{"compound": "SrAgCu₂Sb₂", "space_group": "P3̄m1", "method": "PET-MAD-S 1.6 (machine-learned potential)", "ΔH_f [eV per atom]": -0.4}
{"compound": "SnGe3", "space_group": "C2", "system": "(100) surface, 16.7 Å film, hydrogen-capped", "method": "HSE06", "computed energy gap [eV]": 0.9}
{"compound": "(100)-oriented K₂LiScCl₆ surface", "space_group": "I4/m", "system": "13.8-Å-thick slab", "method": "r²SCAN+rVV10", "surface energy σ [J m-2]": 0.4}
{"compound": "InGa₂Sb₃", "space_group": "P3m1", "system": "antimony-site silicon (Si_Sb) (site 3 of 6), 1 out of 18", "method": "SCAN+rVV10", "remark": "doubtful: it includes the strain energy of another functional's geometry", "ΔE_sub [eV]": 0.8}
{"compound": "Ti2MoMn3", "space_group": "P4/mmm", "method": "PET-OMat-S (machine-learned potential)", "atomic volume [Å3/atom]": 13}
{"compound": "(010)-oriented In₃Ga₂P₄Sb surface", "space_group": "Cm", "system": "8.2-Å-thick slab", "method": "r²SCAN", "ionization energy [eV]": 5.4}
{"compound": "Pd₅SnSi", "space_group": "P4/mmm", "system": "neutral vacant silicon site (Va_Si), 28-atom supercell", "method": "optB88-vdW", "average DOS within approximately ±0.4 eV of the Fermi level [states/eV per atom]": 0.415}
{"compound": "CsCl-type TiCo", "system": "titanium-site palladium (Pd_Ti), 1 out of 16", "method": "PBEsol", "ΔE_sub [eV]": -0.3}
{"compound": "SrMg₂AuGa", "space_group": "I4mm", "system": "magnesium-site silver (Ag_Mg), 1 out of 10", "method": "PBEsol", "ΔE_sub [eV]": 0.2}
{"compound": "K2NiBr5", "space_group": "I4mm", "system": "neutral Ni vacancy, 32-atom cell, from the pure elements", "method": "MACE-MPA-0 (machine-learned potential)", "remark": "doubtful: it relaxed to a cell whose proportions differ from the given one's by over 8%", "E_f [eV]": 1.6}
{"compound": "Y6CoCu5", "space_group": "Immm", "system": "(001) surface, 21.6 Å film", "method": "r²SCAN", "surface energy σ [J m-2]": 1.1}
{"compound": "Cu₃VSe₄", "space_group": "P4̄3m", "method": "PBEsol", "ΔH_f [eV per atom]": -0.5}